Calculated properties

We ran DFT-r2SCAN on monoclinic (P21/c) HfO2 with Bi on 6.25% of the cation sites and compensating vacancies on 1.56% of the O sites (stress-free, one quasi-random Hf30Bi2O63 cell) (remark: not checked against measurements) and found that its smallest of the three pseudocubic lattice parameters is 5.130 Å, its pseudocubic lattice parameter bpc, with apc ≤ bpc ≤ cpc is 5.220 Å and its longest pseudocubic axis is 5.309 Å. When vacancy-compensated Sc-doped HfO2 (monoclinic, P21/c) with 6.25% Sc on cation sites and 1.56% vacancies on O sites (εxx = εyy = -3% referred to the polar phase's (111) plane, this phase's own lowest-energy orientation, one SQS realization, Hf30Sc2O63) is calculated with DFT-PBEsol (remark: not checked against measurements; the monoclinic phase is strongly distorted), the smallest of the three pseudocubic lattice parameters is 5.013 Å, the pseudocubic lattice parameter bpc, with apc ≤ bpc ≤ cpc is 5.137 Å and the longest pseudocubic axis is 5.304 Å. When P42/nmc tetragonal HfO2, Sr on 3.12% of cation sites, compensating O vacancies on 1.56% of O sites (εxx = εyy = -2% referred to the polar phase's (001) plane, this phase's own lowest-energy orientation, one SQS realization, Hf31SrO63) is calculated with DFT-PBEsol (remark: not checked against measurements; the tetragonal cell is distorted, and is tetragonal only on average), the smallest of the three pseudocubic lattice parameters is 4.922 Å, the pseudocubic lattice parameter bpc, with apc ≤ bpc ≤ cpc is 5.135 Å and the longest pseudocubic axis is 5.146 Å. When P42/nmc tetragonal HfO2, Ca on 3.12% of cation sites, compensating O vacancies on 1.56% of O sites (εxx = εyy = -1% referred to the polar phase's (001) plane, this phase's own lowest-energy orientation, one SQS realization, Hf31CaO63) is calculated with DFT-r2SCAN (remark: not checked against measurements; the tetragonal cell has distorted in this method), the smallest of the three pseudocubic lattice parameters is 4.983 Å, the pseudocubic lattice parameter bpc, with apc ≤ bpc ≤ cpc is 5.130 Å and the longest pseudocubic axis is 5.198 Å. We ran r2SCAN+rVV10 on Si-doped monoclinic Hf0.5Zr0.5O2 (P21/c) with 6.25% of cation sites doped and uncompensated O vacancies on 1.56% of O sites (zero pressure, one Hf15Zr15Si2O63 SQS) (remark: not checked against measurements) and found that its smallest of the three pseudocubic lattice parameters is 5.108 Å, its pseudocubic lattice parameter bpc, with apc ≤ bpc ≤ cpc is 5.117 Å and its longest pseudocubic axis is 5.338 Å. We ran r2SCAN+rVV10 on polar orthorhombic HfO2 (space group 29) with cation-site Al at 6.25% and compensating O vacancies on 1.56% of the O sublattice (εxx = εyy = +3% referred to the polar phase's (111) plane, this phase's own lowest-energy orientation, one SQS realization, Hf30Al2O63) (remark: not checked against measurements; the best-oriented polar phase is strongly distorted) and found that its smallest of the three pseudocubic lattice parameters is 5.065 Å, its pseudocubic lattice parameter bpc, with apc ≤ bpc ≤ cpc is 5.111 Å and its longest pseudocubic axis is 5.221 Å. When Ce-doped antipolar orthorhombic Pbca Hf0.5Zr0.5O2 with 3.12% of the cation sites occupied by Ce (zero pressure, one Zr16Hf15CeO64 SQS) is calculated with DFT-r2SCAN, the smallest of the three pseudocubic lattice parameters is 5.042 Å, the pseudocubic lattice parameter bpc, with apc ≤ bpc ≤ cpc is 5.094 Å and the longest pseudocubic axis is 5.259 Å. When Si-doped antipolar orthorhombic Pbca HfO2 with 3.12% of the cation sites occupied by Si (zero pressure, one Hf31SiO64 SQS) is calculated with DFT-PBEsol (remark: not checked against measurements), the smallest of the three pseudocubic lattice parameters is 4.980 Å, the pseudocubic lattice parameter bpc, with apc ≤ bpc ≤ cpc is 5.044 Å and the longest pseudocubic axis is 5.201 Å. When tetragonal (P42/nmc) HfO2 with La on 6.25% of the cation sites and Ta on 6.25% of the cation sites (stress-free, one quasi-random Hf28La2Ta2O64 cell) is calculated with r2SCAN+rVV10 (remark: not checked against measurements; the tetragonal cell is distorted, and is tetragonal only on average), the smallest of the three pseudocubic lattice parameters is 5.100 Å, the pseudocubic lattice parameter bpc, with apc ≤ bpc ≤ cpc is 5.108 Å and the longest pseudocubic axis is 5.193 Å. We ran DFT (LDA) on antipolar orthorhombic (Pbca) Hf0.5Zr0.5O2 with Y on 6.25% of the cation sites and compensating vacancies on 1.56% of the O sites (clamped to the polar phase's (001) plane at -1% biaxial strain, in its own lowest orientation, one quasi-random Hf15Zr15Y2O63 cell) (remark: not checked against measurements) and found that its smallest of the three pseudocubic lattice parameters is 4.962 Å, its pseudocubic lattice parameter bpc, with apc ≤ bpc ≤ cpc is 5.070 Å and its longest pseudocubic axis is 5.155 Å. We ran DFT-PBEsol on antipolar Pbca-ZrO2 with 3.12% of the host cations replaced by aluminum and 3.12% by tantalum (zero pressure, one Zr30AlTaO64 SQS) (remark: not checked against measurements) and found that its smallest of the three pseudocubic lattice parameters is 5.009 Å, its pseudocubic lattice parameter bpc, with apc ≤ bpc ≤ cpc is 5.058 Å and its longest pseudocubic axis is 5.228 Å. When monoclinic (P21/c) Hf0.5Zr0.5O2 with Si on 6.25% of the cation sites (clamped to the polar phase's (001) plane at +1% biaxial strain, in its own lowest orientation, one quasi-random Hf15Zr15Si2O64 cell) is calculated with DFT-r2SCAN (remark: not checked against measurements), the smallest of the three pseudocubic lattice parameters is 5.085 Å, the pseudocubic lattice parameter bpc, with apc ≤ bpc ≤ cpc is 5.152 Å and the longest pseudocubic axis is 5.373 Å.